a-Si3N4 with 4.3 NH2/nm² and 4.3 NH/nm², reaction C5H7O2* + H2 → Hacac + H* at a full inhibitor layer of acetylacetone (enol) (bound by Hacac + NH2* → C5H7O2* + NH3; 3.4 per nm²), supercell area 1.16 nm², p_gas = 10 Pa by transition-state theory on ωB97M-V//r2SCAN+rVV10 (remark: r2SCAN+rVV10 missed its lab check on layers' densities and losses; a higher saddle may lie on the way; its edge-sharing tetrahedra may be unusually reactive; one patch of a glass that a learned potential made; the slab has a lower form) → Arrhenius activation energy for reaction from the adsorbed state (250 °C) 2.28 eV, lg(k/s⁻¹) for the reaction starting from the adsorbed state, 250 °C -11.5, log10 of the back-reaction rate constant in s⁻¹ at 250 °C -6.1, log10 of the reaction probability per surface collision at 250 °C -24.4
a-SiO2 with a surface OH coverage of 4.1 per nm², reaction O-H* + Hf(NMe2)4 → O-Hf(NMe2)3* + HNMe2 (Hf(NMe2)4 = tetrakis(dimethylamido)hafnium) at a full inhibitor layer of benzotriazole (bound by benzotriazole + OH* → C6H4N3* + H2O; 2.1 per nm²), supercell area 1.45 nm², p_gas = 10 Pa by transition-state theory on rev-vdW-DF2//r2SCAN+rVV10 (remark: not checked against measurements; one patch of a glass that a learned potential made; the slab has a lower form; with estimated vibrations) → Arrhenius activation energy for reaction from the adsorbed state (250 °C) 0.74 eV, lg(k/s⁻¹) for the reaction starting from the adsorbed state, 250 °C 3.5, log10 of the back-reaction rate constant in s⁻¹ at 250 °C -3.4, Ea for desorption of the gaseous product (Arrhenius, 250 °C) 0.44 eV, log10 of the rate coefficient for desorption of the gaseous product in s⁻¹ at 250 °C 11.9, log10 of the reaction probability per surface collision at 250 °C -9.2